Calculations on tetragonal ordered Ga0.2Al0.8N in I-4 with PBEsol yield a single-crystal elastic constant C33 of 283.5 GPa, a single-crystal elastic constant C44 of 172.1 GPa, a Poisson's ratio (Voigt–Reuss–Hill average) of 0.255, a Vickers hardness HV from an empirical formula of 17.48 GPa, a polycrystalline longitudinal elastic wave velocity vl of 9.553 km s⁻¹ and a polycrystalline transverse sound velocity of 5.476 km s⁻¹. Calculations on orthorhombic ScTaN2O in Pmc21 with r2SCAN yield an E_f of -2.06 eV atom⁻¹. Calculations on Ta4CoSi in I422 (+0.8% uniaxial strain along [110]) with PET-OMat-S (machine-learned potential) yield a strain energy Es of 0.754 meV atom⁻¹ and an axial stress under uniaxial loading (tensile positive) of 1.900 GPa. Calculations on LiNbOsSn in F-43m with LDA (remark: doubtful: the gap is so narrow that the bands may be inverted) yield a hole conductivity effective mass (directional harmonic mean) of 0.478 m₀. Calculations on rhombohedral NaSbTe2 in R-3m with PET-OMAD-S+D3(BJ) (machine-learned potential) yield an E_f of -0.42 eV atom⁻¹. With HSE06, we obtain for tetragonal SiS2 in I-42d (-4.5% uniaxial strain along [001]) a calculated Eg^dir of 4.330 eV. With r2SCAN, we obtain for rhombohedral Ge3C in R-3m (+2.4% biaxial strain in the (0001) plane) an atomic volume of 18.0 Å³/atom. Calculations on orthorhombic ZrNiB4 in Cmmm with PET-OMat-S (machine-learned potential) yield an atomic volume of 8.9 Å³/atom. Calculations on tetragonal Sc2InAlC in P4/mmm with PBEsol yield an atomic volume of 16.6 Å³/atom. With PET-OMAD-S (machine-learned potential), we obtain for tetragonal ordered KLiSe0.25S0.75 in I4mm an E_f of -1.25 eV atom⁻¹. With r2SCAN+rVV10, we obtain for WF5 in C2/c a shortest center-to-vertex distance in the W coordination polyhedron of 1.858 Å and a largest W–ligand distance in the first coordination shell of 1.980 Å. With MACE-MPA-0 (machine-learned potential), we obtain for cubic Hf2Ru6C in Fm-3m a bulk modulus of 245 GPa. With r2SCAN+rVV10, we obtain for monoclinic Ta5Ru in C2/m an atomic volume of 17.0 Å³/atom. With PET-MAD-S 1.6 (machine-learned potential), we obtain for Na3AgCl3Br in Pm-3m a bulk modulus of 32 GPa. With PBEsol, we obtain for trigonal HfMo3S6Te2 in P3m1 a DOS within ~0.4 eV of EF of 0.191 states/eV per atom. With r2SCAN, we obtain for trigonal MgZn5Se4Te2 in P31m a unit-cell edge length a of 7.172 Å, a unit-cell parameter c of 6.804 Å, a density of 5.053 g/cm3, a mean nearest-neighbour (NN) spacing of 2.497 Å and a Zn–neighbour distance averaged over the 4 closest atoms of 2.531 Å. Calculations on tetragonal Ti3In2Al in P4/mmm with MACE-MPA-0 (machine-learned potential) (remark: without LO-TO splitting) yield a highest Γ-point phonon frequency of 293 cm^-1. With PBEsol, we obtain for monoclinic Ba2CN2Cl2 in C2/m an average electron effective mass of 0.48 m₀. With GW (G₀W₀@PBEsol), we obtain for tetragonal ordered Cs0.25K0.25Rb0.5NaTe in I4mm a calculated Eg^dir of 3.305 eV. With PBEsol, we obtain for Mg4ZnS4Te in I-4 a bulk modulus of 56 GPa. Calculations on cubic NiPtAl2 in Fm-3m (on the lattice of NiCuAl2) with r2SCAN yield a mean nearest-neighbour (NN) spacing of 2.515 Å and an average distance from the Pt site to its 8 nearest neighbors of 2.515 Å. With HSE06, we obtain for orthorhombic Cs2Rb2TeHI in Imm2 a calculated band gap Eg of 2.78 eV. Calculations on tetragonal CsCo2P2 in I4/mmm with PBEsol+SOC yield a DOS within ~0.2 eV of EF of 0.442 states/eV per atom. With r2SCAN+D3(BJ), we obtain for triclinic ordered ScClI1.5Br0.5 in P1 an E_f of -2.04 eV atom⁻¹.